Calculated properties

FeGaO3 (#148)
functional: revTPSS
largest on-site spin moment: 3.955 μ_B
expt.: FeGaO3 (Pc2_1n, Pna21): ordered moment = 4.5 μB (for Fe, Fe2 site)